Cu monomer at a step with a close-packed edge row on Cu(100)
functional: r2SCAN+rVV10
remark: this method missed its lab check on barriers
terrace migration energy for hopping, upper terrace: 0.618 eV
activation energy for adatom hopping along the foot of the step: 0.391 eV
step-down diffusion barrier via the hopping mechanism, relative to the upper-edge site: 0.899 eV
EES (hopping), descent saddle relative to terrace saddle: 0.343 eV
energy barrier for an adatom at the upper step edge to descend by exchange with a step-edge atom: 0.608 eV
saddle-point energy for step descent by exchange relative to the terrace-diffusion saddle point: 0.052 eV

Ir/Ir(111), single adatom at an A-type step with alternating Ir and Ti edge atoms
functional: RPBE
remark: the same calculation in r2SCAN+rVV10 missed its lab check on barriers; the added element's arrangement is assumed
terrace migration energy for hopping, upper terrace: 0.471 eV
activation energy for adatom hopping along the foot of the step: 1.302 eV
step-down diffusion barrier via the hopping mechanism, relative to the upper-edge site: 0.711 eV
EES (hopping), descent saddle relative to terrace saddle: -0.540 eV
energy barrier for an adatom at the upper step edge to descend by exchange with a step-edge atom: 0.164 eV
saddle-point energy for step descent by exchange relative to the terrace-diffusion saddle point: -1.087 eV

single Rh adatom at a B-type step on Rh(111) with Mg in every other edge site
functional: PBEsol
remark: the same calculation in r2SCAN+rVV10 missed its lab check on barriers; the adatom is metastable, as it's lower once it enters or rearranges the surface; the added element's arrangement is assumed
terrace migration energy for hopping, upper terrace: 0.252 eV
activation energy for adatom hopping along the foot of the step: 0.711 eV
step-down diffusion barrier via the hopping mechanism, relative to the upper-edge site: 1.375 eV
EES (hopping), descent saddle relative to terrace saddle: 0.985 eV
energy barrier for an adatom at the upper step edge to descend by exchange with a step-edge atom: 0.401 eV
saddle-point energy for step descent by exchange relative to the terrace-diffusion saddle point: 0.012 eV